LaAuO (P4/nmm, No. 129) / HSE06 / lattice constant a: 4.045 Å / lattice constant c: 7.635 Å / density: 9.354 g/cm³ / mean distance to the nearest neighbour: 2.617 Å / shortest distance between two atoms: 2.363 Å